First-principles data

In2Ga3Al3N8 (Cm, no. 8), neutral N vacancy defect (Vac_N) (site 4 of 8), 32-atom cell, chemical potentials of the pure elements / r2SCAN meta-GGA / E_form: 5.93 eV
Mg2Cd4SSe5 (Pm, no. 6), neutral Se vacancy defect (Vac_Se) (site 3 of 5), 48-atom cell, chemical potentials of the pure elements / PET-MAD-S 1.6 (machine-learned potential) / E_form: 3.17 eV
Pt4SSe5Te2 (P1, no. 1), neutral Se on the Pt site (Se_Pt) (site 4 of 4), 24-atom cell, chemical potentials of the pure elements / HSE06 hybrid DFT (remark: doubtful: it includes the strain energy of another functional's geometry) / E_form: 2.55 eV
CdIn2S2Se2 (C2, no. 5), neutral Cd vacancy defect (Vac_Cd), 35-atom cell, chemical potentials of the pure elements / PBEsol+D3(BJ) (remark: doubtful: it includes the strain energy of another functional's geometry) / E_form: 3.68 eV
Ca2Pt3CuAl4 (P-4m2, no. 115), neutral Ca on the Pt site (Ca_Pt) (4-fold site), 30-atom cell, chemical potentials of the pure elements / PET-MAD-S 1.6 (machine-learned potential) / E_form: 4.01 eV
Ga8PAs7 (Cmm2), neutral Ga vacancy (site 3 of 4), 32-atom cell, from the pure elements / SevenNet-0 (machine-learned potential) / E_form: 2.14 eV
Sn2Ge5C (Pm), neutral Ge vacancy (site 4 of 5), 32-atom cell, from the pure elements / HSE06 hybrid DFT (remark: doubtful: it includes the strain energy of another functional's geometry) / E_form: 0.66 eV
BeCdGe2As4 (I-4, no. 82), neutral As on the Cd site (As_Cd), 32-atom cell, chemical potentials of the pure elements / PET-OMat-S (machine-learned potential) / E_form: 1.44 eV
YbPt2 (Fd-3m), neutral Pt vacancy, 24-atom cell, Yb-rich / DFT-LDA / E_form: 1.10 eV
ScZrSi (P-62m, no. 189), neutral Zr vacancy defect (Vac_Zr), 27-atom cell, chemical potentials of the pure elements / r2SCAN meta-GGA / E_form: 2.78 eV
Ca2MnPd3As4 (P-4m2), neutral Pd-on-As antisite (site 2 of 3), 30-atom cell, from the pure elements / r2SCAN meta-GGA / E_form: 0.30 eV
TaWRu6 (P4/mmm, no. 123), neutral W on the Ru site (W_Ru) (next to 8 Ru, 2 Ta and 2 W), 32-atom cell, chemical potentials of the pure elements / DFT (PBEsol) / E_form: 0.63 eV
Pd5Ag4 (I4/mmm, no. 139), neutral Ag vacancy defect (Vac_Ag), 27-site supercell, μ_Ag at the Ag-rich limit / r2SCAN meta-GGA / E_form: 1.41 eV
La3Rh2CuIn3 (P31m, no. 157), neutral In on the La site (In_La), 27-atom cell, chemical potentials of the pure elements / PET-OMat-S (machine-learned potential) / E_form: 1.56 eV
Y2MnNiO6 (C2/m, no. 12), neutral interstitial H (H_i), 40-atom cell, chemical potentials of the pure elements / DFT (PBEsol) / E_form: 3.03 eV
Sc2Au2Zn3 (C2/m, no. 12), neutral Zn interstitial (Zn_i), 28-atom cell, chemical potentials of the pure elements / r2SCAN-L (remark: doubtful: it includes the strain energy of another functional's geometry) / E_form: 0.77 eV
Ta4AlSi (P4/mcc, no. 124), neutral Ta vacancy defect (Vac_Ta), 24-atom cell, chemical potentials of the pure elements / MACE-MPA-0 (machine-learned potential) / E_form: 3.22 eV
SnSiGe2 (Pm, no. 6), neutral Ge on the Si site (Ge_Si) (next to 4 Ge), 32-atom cell, chemical potentials of the pure elements / r2SCAN meta-GGA / E_form: -0.08 eV
Rb3PoH (R-3m), neutral O interstitial, 35-atom cell, from the pure elements / r2SCAN+D3(BJ)-ATM (remark: doubtful: it includes the strain energy of another functional's geometry) / E_form: -0.14 eV
Sc2FeAl4Si2 (I4/mmm, no. 139), neutral Al vacancy defect (Vac_Al), 36-atom cell, chemical potentials of the pure elements / HSE06 hybrid DFT (remark: doubtful: it includes the strain energy of another functional's geometry) / E_form: 2.53 eV
In3AlN4 (Amm2, no. 38), neutral interstitial O (O_i), 32-atom cell, chemical potentials of the pure elements / PBEsol+D3(BJ) (remark: doubtful: it includes the strain energy of another functional's geometry) / E_form: -0.54 eV
WPt2Ni2 (C2/m, no. 12), neutral Ni vacancy defect (Vac_Ni), 30-atom cell, chemical potentials of the pure elements / PET-OMat-S (machine-learned potential) / E_form: 1.51 eV
Sc2Pd5Au5 (C2/m), neutral Au vacancy (next to 2 Au, 8 Pd and 2 Sc), 36-atom cell, from the pure elements / HSE06 hybrid DFT (remark: doubtful: it includes the strain energy of another functional's geometry) / E_form: 1.59 eV
ScIrAu2 (P4/mmm, no. 123), neutral Sc vacancy defect (Vac_Sc), 32-atom cell, chemical potentials of the pure elements / DFT (PBEsol) / E_form: 4.32 eV
Mg2Au9 (P-1, no. 2), neutral Au vacancy defect (Vac_Au) (site 1 of 5), 33-site supercell, μ_Mg at the Mg-rich limit / DFT (PBEsol) / E_form: 0.48 eV
CaH12O6Cl2 (P321, no. 150), neutral Cl vacancy defect (Vac_Cl), 42-atom cell, chemical potentials of the pure elements / WC (remark: doubtful: it includes the strain energy of another functional's geometry) / E_form: 4.28 eV
Y5SiSe4 (I4/m), neutral Se interstitial, 30-atom cell, from the pure elements / DFT (PBEsol) / E_form: 1.99 eV
Ti4GaC2 (Cmcm, no. 63), neutral Ti vacancy defect (Vac_Ti) (4-fold site), 42-atom cell, chemical potentials of the pure elements / DFT (PBEsol) / E_form: 6.72 eV
lanthanum aluminum germanide (P-6m2, no. 187), neutral interstitial C (C_i), 24-atom cell, chemical potentials of the pure elements / rev-vdW-DF2 / E_form: 1.42 eV
CsFeMo2O8 (P-3, no. 147), neutral Cs interstitial (Cs_i), 36-atom cell, chemical potentials of the pure elements / MS0 (remark: not the ground state; doubtful: it includes the strain energy of another functional's geometry) / E_form: -1.29 eV
Au3Ag7In2 (P3m1, no. 156), neutral Au on the Ag site (Au_Ag) (site 3 of 7), 48-atom cell, chemical potentials of the pure elements / r2SCAN meta-GGA / E_form: -0.20 eV
Ru4Al3B2 (P4/mmm), neutral Al vacancy (next to 2 Al, 4 B and 8 Ru), 36-atom cell, from the pure elements / r2SCAN+SOC (remark: doubtful: it includes the strain energy of another functional's geometry) / E_form: 2.56 eV